{"formula": "KNaCa2F2Br4", "sg": "Amm2", "xc": "r²SCAN", "remark": "doubtful", "mh* (harmonic average over directions) [m₀]": 4.136}
{"formula": "ordered Mg0.25Cd0.25Zn0.5O", "sg": "R3m, no. 160", "xc": "GGA-PBEsol", "mh* (harmonic average over directions) [m₀]": 0.527}
{"formula": "ordered CuGa0.5Al0.5O2", "sg": "Pmma, no. 51", "xc": "GGA-PBEsol", "remark": "doubtful", "mh* (harmonic average over directions) [m₀]": 2.184}
{"formula": "SrSiTeO6", "sg": "P-6c2, no. 188", "xc": "r²SCAN", "mh* (harmonic average over directions) [m₀]": 2.436}
{"formula": "BeZn4STe4", "sg": "I-4, no. 82", "xc": "GGA-PBEsol", "mh* (harmonic average over directions) [m₀]": 0.255, "VRH shear modulus G [GPa]": 28.88, "Hill Young's modulus EH [GPa]": 74.07, "C11 [GPa]": 88.94, "C12 [GPa]": 37.06}
{"formula": "LiCa2AgI6", "sg": "R3, no. 146", "xc": "r²SCAN", "remark": "doubtful", "mh* (harmonic average over directions) [m₀]": 4.072}
{"formula": "ordered Cd0.2Hg0.4Zn0.4Te", "sg": "R3m, no. 160", "xc": "r2SCAN+D3(BJ)-ATM", "mh* (harmonic average over directions) [m₀]": 0.110}
{"formula": "Rb2Na4Ag2S3O", "sg": "Pm", "xc": "r2SCAN+D3(BJ)", "remark": "doubtful", "mh* (harmonic average over directions) [m₀]": 8.043}
{"formula": "RbYLuF7", "sg": "Amm2, no. 38", "xc": "r2SCAN+D3(BJ)", "remark": "doubtful", "mh* (harmonic average over directions) [m₀]": 6.907}
{"formula": "MgBeZn4Se2Te4", "sg": "Cm, no. 8", "xc": "r²SCAN", "remark": "doubtful", "mh* (harmonic average over directions) [m₀]": 0.321}
{"formula": "ZnSn3O4", "sg": "Pmm2, no. 25", "xc": "rVV10", "mh* (harmonic average over directions) [m₀]": 0.712, "VRH shear modulus G [GPa]": 17.33, "Hill Young's modulus EH [GPa]": 44.03, "Poisson's ratio νH in the Hill approximation": 0.270}
{"formula": "MgIn2GeN4", "sg": "I-42m", "xc": "r²SCAN", "mh* (harmonic average over directions) [m₀]": 0.338}